HSE06 predicts that ordered PtSe1.5S0.5 in P-3m1 has a theoretical lowest direct bandgap of 0.85 eV and a theoretical band-gap energy (incl. SOC) of 0.36 eV.
r2SCAN gives Ni20Sn2GeB6 in Fm-3m an E_form of -0.27 eV atom⁻¹.
r2SCAN gives Co9Se6S2 in Fm-3m a bulk modulus B of 57 GPa.
r2SCAN+rVV10 predicts that MgGa4As2S4 in I-42d has a crystal density of 3.97 g cm⁻³, a formation energy with respect to competing phases of 54 meV per atom and a crystal binding energy relative to isolated atoms of 3.74 eV atom⁻¹.
r2SCAN predicts that the (001) surface of Lu2Hf3 in P2_1/m has a surface formation energy of 1.56 J m-2.
r2SCAN predicts that Zn7Al22O40 in C2 has a crystal density of 4.31 g cm⁻³, a formation energy with respect to competing phases of 27 meV per atom and a crystal binding energy relative to isolated atoms of 5.93 eV atom⁻¹.
r2SCAN predicts that MnRh2Ga3 in P-3m1 has a largest local moment of 3.67 μB, a μ_0M_s of 0.00 T, a magnitude of the spin polarisation P at the Fermi energy of 0.00 % and a min(E_non-FM) − E_FM of -28 meV per magnetic atom.
r2SCAN+rVV10 predicts that Y6ZrO12 in R-3 has a volume of 13.7 Å³/atom.
r2SCAN+rVV10 gives Ag2CdGeSe4 in P-42m a volume of 26.0 Å³/atom.
r2SCAN+U gives LiFeVO4 in Pnma a theoretical lowest direct bandgap of 1.90 eV.
r2SCAN predicts that AlPS4 in P21/c has an optical dielectric constant calculated with r2SCAN of 4.04.
r2SCAN predicts that Ca3Zr4O4 in P-3m1 has a net magnetic moment μ of 0.00 μB/atom.
PBE0 predicts that CaPoO3 in R-3 has a theoretical lowest direct bandgap of 4.85 eV, a crystal density of 6.33 g cm⁻³ and a formation energy with respect to competing phases of -16 meV per atom.
r2SCAN+rVV10 gives RbNbMo2Se6 in P-62m an elastic shear modulus of 22 GPa and an elastic modulus of 56 GPa.
r2SCAN predicts that K8Li4Ba3Ni3As6S6 in Pmma has a volume of 25.5 Å³/atom.
r2SCAN gives TaRu8Rh19 in P3m1 a crystal density of 12.67 g cm⁻³, a formation energy with respect to competing phases of 15 meV per atom, a crystal binding energy relative to isolated atoms of 5.86 eV atom⁻¹ and a density of states at the Fermi energy of 1.05 per eV per atom.
r2SCAN predicts that the (0001) surface of Li3Ti7Ir7Cu3Ga3Sb4 in R3 (remark: may be polar) has a surface formation energy of 1.59 J m-2.
r2SCAN predicts that Mn7Ge4 in Cm has a volume of 15.1 Å³/atom.
r2SCAN gives Bi14WO24 in P1 a net magnetic moment μ of 0.00 μB/atom.
r2SCAN predicts that the (112) surface of CuAl2PN4 in I-42m (remark: may be polar) has a surface formation energy of 2.60 J m-2.
PBEsol predicts that CeNi2Cu3 in P6/mmm has a bulk modulus B of 146 GPa.
r2SCAN+rVV10 gives LuBiAsCl3 in P-3 an elastic shear modulus of 10 GPa and an elastic modulus of 24 GPa.
r2SCAN+U+rVV10 predicts that K2HfMo2O9 in P42/m has a volume of 23.1 Å³/atom.
r2SCAN gives Au5Al6O12 in P2/m a net magnetic moment μ of 0.00 μB/atom.
r2SCAN gives CuFeS2 (copper iron sulfide) in Pna2_1 a net magnetic moment μ of 0.00 μB/atom.
r2SCAN+rVV10 predicts that Cs2Ir2P2Cl in I4/mmm has a crystal density of 7.06 g cm⁻³, a formation energy with respect to competing phases of 8 meV per atom, a crystal binding energy relative to isolated atoms of 4.79 eV atom⁻¹ and a density of states at the Fermi energy of 0.15 per eV per atom.
r2SCAN gives Sc7Zr11HgB34Bi in P3m1 an E_form of -0.96 eV atom⁻¹.
HSE06 predicts that AgCuCdSnSe4 in I-4 has a theoretical lowest direct bandgap of 0.60 eV and a theoretical band-gap energy (incl. SOC) of 0.51 eV.
r2SCAN gives NdGaO3 (neodymium gallate) in Pnma an E_form of -2.93 eV atom⁻¹.
r2SCAN gives ordered Ba0.1Ca0.9Ir2 in P-3m1 an E_surf for the lowest-energy termination of the most easily formed face of 0.13 J m-2 and a work function of the most stable termination of the lowest-energy surface of 1.49 eV.
r2SCAN+D4 predicts that RaSiN2 in Cmce has an E_form of -1.32 eV atom⁻¹.
r2SCAN predicts that the (111) surface of orthorhombic yttrium fluoride in Pnma has a surface formation energy of 0.79 J m-2.